Relaxed structures from a DFT study of an In dangling bond (backed by two P and one O) near the interface of HfO2 on In-terminated InP(001)

They can include metastable forms and reference structures, such as a clean host or a free molecule. Learned potentials proposed many of the starting structures, and made any amorphous part.

A reaction's end (ClH2Hf40In48O91P40, net moment 1 μB), relaxed in r2SCAN:
222
Lattice="11.8136 0 0 0 11.8136 0 -0.8021 0.7051 27.9106" pbc="T T T"
O 1.314 1.638 0.23
In 9.162 5.622 0.156
In 11.73 8.795 0.247
In 5.369 9.36 0.277
In 8.756 0.367 0.608
In 11.614 3.21 0.765
In 2.742 0.169 1.143
P 7.168 4.538 1.494
P 4.071 7.609 1.607
P 1.391 4.912 1.699
P 10.089 7.489 1.686
P 6.991 10.639 1.837
P 4.322 1.952 1.862
P 1.06 10.383 1.975
P 10.092 1.787 2.169
In 5.669 6.106 2.986
In 8.517 9.031 3.134
In 2.677 3.375 3.256
In 11.599 6.117 3.261
In 2.699 8.955 3.322
In 5.634 0.294 3.374
In 8.443 3.276 3.359
In 11.532 0.165 3.475
P 7.067 7.543 4.624
P 1.276 1.742 4.727
P 4.238 4.759 4.697
P 9.974 10.452 4.743
P 10.04 4.7 4.753
P 1.187 7.577 4.814
P 4.117 10.557 4.751
P 7.091 1.734 4.856
In 2.66 0.227 6.248
In 8.579 0.175 6.237
In 5.586 3.238 6.244
In 11.514 3.157 6.186
In 2.713 6.127 6.233
In 8.539 6.147 6.212
In 5.625 9.037 6.162
In 11.504 9.065 6.246
P 10.073 1.648 7.691
P 4.126 1.733 7.696
P 1.179 4.65 7.651
P 7.078 4.673 7.73
P 4.151 7.616 7.717
P 10.023 7.592 7.698
P 7.103 10.49 7.673
P 1.158 10.567 7.708
In 8.568 3.133 9.136
In 11.518 6.116 9.148
In 5.623 12.015 9.077
In 2.621 3.197 9.158
In 5.587 6.127 9.226
In 8.573 9.042 9.204
In 2.623 9.069 9.179
In 11.507 11.998 9.244
P 7.093 1.623 10.591
P 10.045 4.616 10.588
P 4.143 10.582 10.563
P 1.168 1.738 10.655
P 4.028 4.687 10.685
P 1.133 7.598 10.665
P 7.103 7.572 10.684
P 10.083 10.442 10.723
In 5.536 3.098 11.974
In 5.591 9.112 12.047
In 2.688 12.061 12.033
In -0.252 3.277 12.136
In 8.582 6.026 12.119
In 8.542 11.919 12.087
In 2.519 6.15 12.238
In -0.33 8.928 12.327
P 10.012 1.702 13.433
P 6.994 4.528 13.445
P 1.323 10.555 13.517
P 4.164 1.661 13.604
P 4.107 7.727 13.555
P 7.032 10.513 13.605
P 9.99 7.342 13.747
P 0.953 4.795 13.787
In 11.371 11.886 14.705
In 8.319 2.905 14.847
In 2.825 3.444 14.751
In 5.616 6.136 14.798
In 8.405 8.895 15.001
In 2.965 9.393 15.104
In 5.755 12.125 15.112
O 10.188 10.204 15.169
O 3.986 5.077 15.604
In 11.01 6.01 15.79
O 7.236 1.499 15.938
O 9.495 4.322 15.884
O 7.095 7.173 15.881
O 4.464 10.628 16.042
H 2.112 8.93 16.521
O -0.401 7.946 16.73
O 2.504 3.082 16.802
O -0.178 11.831 16.766
Hf 10.716 9.871 17.05
O 0.951 5.653 17.138
O 8.619 9.051 17.152
Hf 3.128 5.116 17.441
O 5.059 1.162 17.588
O 6.992 3.624 17.697
Hf 8.924 4.092 17.784
O 2.993 7.121 17.849
O 6.816 11.246 17.781
O 9.107 2.051 17.915
O 10.252 5.767 17.918
Hf 7.183 7.401 17.866
O -0.047 2.828 17.957
Hf 4.835 10.862 17.978
Hf 7.106 1.522 18.153
Hf 3.389 2.018 18.238
Hf 0.974 7.556 18.227
O 4.392 3.853 18.349
O 5.815 8.808 18.258
O 0.587 9.551 18.344
O 9.748 11.141 18.31
Hf 10.928 1.084 18.386
O 5.462 6.309 18.354
O 2.928 11.787 18.429
Hf 0.065 4.556 18.803
O 7.839 5.605 18.935
Hf 8.105 10.179 19.015
O 2.038 4.843 19.213
Hf 5.983 4.557 19.438
Hf 4.245 7.669 19.421
O 8.496 7.982 19.39
O 3.979 9.775 19.543
O 9.921 4.151 19.599
O 0.453 11.903 19.621
Hf 1.867 10.438 19.682
O 6.292 2.576 19.845
O -0.217 6.855 19.878
O 2.138 8.183 19.949
O 7.721 12.263 19.9
Hf 9.508 6.334 20.011
O 3.08 2.474 20.157
O 10.389 1.488 20.507
O 4.14 5.626 20.495
O 6.792 9.808 20.608
O 9.502 10.123 20.592
O 4.992 12.099 20.652
O 0.3 4.056 20.792
Hf 2.307 4.287 21.171
O 0.533 9.889 21.344
Hf 10.944 11.466 21.252
Hf 6.752 1.379 21.407
O 4.851 8 21.382
Hf 10.231 3.281 21.465
O 6.479 4.978 21.468
Hf 4.979 10.217 21.452
O 2.826 11.077 21.507
O 9.288 5.207 21.716
Hf 0.978 7.784 21.706
Hf 3.363 1.246 21.758
O 8.229 2.723 22.044
Hf 8.205 9.877 22.102
O 1.951 2.659 22.314
Hf 4.999 6.127 22.315
O 1.809 5.971 22.358
O 4.99 2.068 22.533
O 8.216 7.946 22.468
O 6.687 11.365 22.605
O 0.422 12.254 22.623
O 9.665 11.204 22.832
O -0.486 7.707 22.925
O 2.273 8.744 22.985
O 3.892 4.512 23.051
Hf 7.847 4.598 23.14
O -0.637 3.363 23.253
Hf 1.608 10.673 23.268
O 4.607 10.173 23.437
O 2.728 0.757 23.767
O 6.516 6.058 23.82
Hf 0.737 2.044 23.922
O 4.019 6.793 24.098
O 8.05 9.812 24.212
O 6.517 3.278 24.302
O 9.089 5.92 24.278
O -0.081 10.011 24.319
Hf 4.572 2.977 24.394
Hf 2.218 5.652 24.392
Hf 8.051 7.717 24.454
O 8.932 3.425 24.593
O 2.159 3.571 24.677
Hf 6.257 10.825 24.652
O 10.84 0.868 24.772
O 0.174 5.871 24.789
O 5.993 8.453 24.76
Hf 3.709 8.795 24.79
Hf 9.853 10.776 24.81
Hf -0.118 8.018 24.888
O 5.243 0.884 24.974
O 2.413 10.356 25.123
Hf 10.414 4.651 25.171
O 7.96 12.043 25.178
O 1.957 7.574 25.269
O 9.8 8.52 25.363
Hf 7.751 2.14 25.561
Hf 5.49 6.528 25.677
Hf 3.389 12.068 25.777
O 1.405 1.19 25.939
O -0.106 3.194 25.857
O 4.909 4.612 25.911
O 4.746 10.399 26.083
O 7.357 6.765 26.341
O 3.693 2.374 26.385
O 4.164 7.715 26.628
Hf -0.657 1.184 26.662
Hf 1.829 3.252 26.665
O 2.201 5.206 26.704
O 10.493 11.077 26.834
O 9.349 1.996 26.941
O 9.838 5.065 27.134
O 0.238 8.206 27.054
Cl 7.468 9.675 27.175
O 6.711 2.359 27.284
In 2.053 7.175 27.49
H 7.982 10.958 27.7
In 5.074 3.531 27.791
O 3.164 11.625 27.767

A reaction's end (ClHHf40In48O91P40), relaxed in r2SCAN:
221
Lattice="11.8136 0 0 0 11.8136 0 -0.8021 0.7051 27.9106" pbc="T T T"
O 1.309 1.622 0.243
In 9.152 5.608 0.154
In 11.708 8.776 0.228
In 5.408 9.358 0.256
In 8.624 0.337 0.559
In 11.628 3.216 0.787
In 2.737 0.148 1.14
P 7.172 4.509 1.493
P 4.101 7.613 1.606
P 1.404 4.912 1.711
P 10.071 7.483 1.665
P 7.032 10.626 1.843
P 4.318 1.933 1.864
P 1.065 10.351 1.974
P 10.088 1.711 2.102
In 5.681 6.088 2.982
In 8.544 9.01 3.148
In 11.594 6.119 3.25
In 8.473 3.227 3.331
In 2.686 3.361 3.262
In 2.712 8.941 3.32
In 5.652 0.291 3.374
In 11.544 0.142 3.462
P 7.075 7.529 4.62
P 1.276 1.727 4.72
P 4.248 4.749 4.696
P 10.048 4.675 4.729
P 9.988 10.442 4.75
P 4.136 10.546 4.74
P 1.193 7.566 4.809
P 7.108 1.726 4.857
In 2.673 0.217 6.236
In 8.589 0.164 6.24
In 11.523 3.147 6.182
In 5.601 3.231 6.242
In 2.719 6.116 6.23
In 8.551 6.125 6.199
In 5.636 9.026 6.161
In 11.519 9.054 6.249
P 1.187 4.638 7.648
P 10.083 1.64 7.691
P 4.137 1.723 7.687
P 7.091 4.664 7.729
P 4.158 7.607 7.712
P 10.033 7.575 7.689
P 7.113 10.478 7.673
P 1.174 10.559 7.705
In 8.579 3.124 9.138
In 11.528 6.106 9.148
In 5.632 12.006 9.076
In 2.633 3.186 9.154
In 5.598 6.121 9.223
In 8.585 9.028 9.2
In 2.635 9.061 9.18
In 11.521 11.99 9.242
P 7.101 1.615 10.59
P 10.055 4.609 10.59
P 4.153 10.576 10.564
P 1.179 1.732 10.653
P 4.038 4.679 10.68
P 1.142 7.591 10.663
P 7.113 7.565 10.684
P 10.093 10.433 10.718
In 5.546 3.092 11.974
In 5.603 9.106 12.048
In 2.699 12.056 12.035
In -0.239 3.271 12.138
In 8.591 6.019 12.122
In 8.553 11.912 12.086
In 2.53 6.143 12.237
In -0.319 8.922 12.328
P 10.021 1.698 13.433
P 7.002 4.522 13.448
P 1.332 10.551 13.516
P 4.173 1.658 13.606
P 4.117 7.722 13.554
P 7.041 10.509 13.607
P 9.999 7.337 13.749
P 0.964 4.79 13.788
In 11.381 11.884 14.706
In 2.836 3.443 14.757
In 5.623 6.13 14.802
In 8.329 2.901 14.851
In 8.415 8.892 15.004
In 2.974 9.39 15.104
In 5.764 12.122 15.117
O 10.2 10.2 15.169
O 3.992 5.077 15.613
In 11.012 6.011 15.799
O 7.241 1.501 15.942
O 9.498 4.323 15.891
O 7.102 7.165 15.885
O 4.466 10.631 16.044
H 2.114 8.921 16.514
O -0.402 7.946 16.739
O 2.507 3.083 16.807
O -0.17 11.835 16.766
O 0.95 5.653 17.144
Hf 10.724 9.876 17.053
O 8.622 9.053 17.152
Hf 3.127 5.118 17.449
O 5.062 1.167 17.594
O 6.99 3.626 17.705
Hf 8.923 4.094 17.791
O 6.817 11.251 17.78
O 9.109 2.055 17.921
O 10.253 5.766 17.927
O 2.994 7.122 17.857
Hf 7.181 7.402 17.869
O -0.044 2.831 17.964
Hf 4.837 10.864 17.983
Hf 7.106 1.525 18.161
Hf 3.39 2.019 18.245
Hf 0.975 7.556 18.235
O 5.809 8.809 18.248
O 0.596 9.553 18.344
O 9.749 11.149 18.301
Hf 10.932 1.087 18.388
O 4.39 3.857 18.36
O 5.463 6.312 18.366
O 2.93 11.789 18.433
Hf 0.063 4.557 18.814
O 7.838 5.605 18.942
Hf 8.107 10.18 19.01
O 2.034 4.85 19.222
Hf 5.982 4.56 19.447
Hf 4.245 7.676 19.428
O 8.498 7.981 19.387
O 3.983 9.778 19.547
O 9.918 4.15 19.607
O 0.457 11.904 19.619
Hf 1.874 10.438 19.688
O 6.297 2.58 19.858
O -0.218 6.86 19.886
O 7.721 12.266 19.905
Hf 9.507 6.337 20.017
O 2.14 8.185 19.957
O 3.072 2.479 20.162
O 10.391 1.491 20.514
O 4.137 5.63 20.507
O 6.796 9.795 20.591
O 9.505 10.126 20.577
O 4.989 12.105 20.65
O 0.296 4.061 20.804
Hf 2.304 4.293 21.18
O 0.534 9.891 21.345
Hf 10.946 11.464 21.25
Hf 6.752 1.374 21.415
O 4.852 8.006 21.391
Hf 10.226 3.283 21.475
O 6.478 4.991 21.476
Hf 4.995 10.227 21.464
O 2.828 11.077 21.516
O 9.289 5.21 21.723
Hf 0.973 7.79 21.714
Hf 3.354 1.246 21.758
O 8.228 2.729 22.057
Hf 8.212 9.863 22.093
O 1.947 2.664 22.322
Hf 4.996 6.14 22.323
O 1.803 5.979 22.367
O 4.981 2.062 22.538
O 8.214 7.937 22.47
O 6.673 11.333 22.575
O 0.428 12.262 22.62
O 9.693 11.162 22.828
O -0.489 7.708 22.935
O 2.27 8.752 22.991
O 3.878 4.521 23.06
Hf 7.839 4.614 23.141
O -0.656 3.375 23.28
Hf 1.601 10.676 23.278
O 4.615 10.184 23.451
O 2.737 0.773 23.778
O 6.513 6.074 23.829
Hf 0.727 2.041 23.927
O 4.019 6.803 24.106
O 8.053 9.805 24.199
O 6.482 3.314 24.263
O 9.083 5.927 24.286
O -0.088 10.017 24.319
Hf 4.543 2.991 24.382
Hf 2.208 5.667 24.401
Hf 8.047 7.728 24.469
O 8.901 3.436 24.639
O 2.118 3.586 24.684
Hf 6.28 10.83 24.669
O 10.842 0.883 24.771
O 0.169 5.881 24.804
O 6 8.465 24.779
Hf 3.711 8.809 24.793
Hf 9.831 10.791 24.821
Hf -0.124 8.034 24.898
O 7.984 12.133 24.899
O 5.271 0.898 24.998
O 2.41 10.368 25.129
Hf 10.408 4.66 25.169
O 1.955 7.585 25.274
O 9.794 8.527 25.387
Hf 7.681 2.131 25.496
Hf 5.491 6.544 25.685
Hf 3.397 12.076 25.779
O 1.399 1.2 25.939
O -0.151 3.201 25.907
O 4.906 4.624 25.914
O 4.74 10.394 26.077
O 3.675 2.386 26.374
O 7.353 6.804 26.357
O 4.162 7.726 26.635
Hf -0.674 1.184 26.667
Hf 1.809 3.254 26.672
O 2.203 5.207 26.717
O 10.615 11.063 26.815
O 9.222 1.769 26.946
O 9.822 5.039 27.15
O 0.233 8.177 27.066
Cl 7.636 10.301 27.114
O 6.642 2.318 27.252
In 2.063 7.181 27.491
In 5.046 3.536 27.783
O 3.193 11.633 27.772
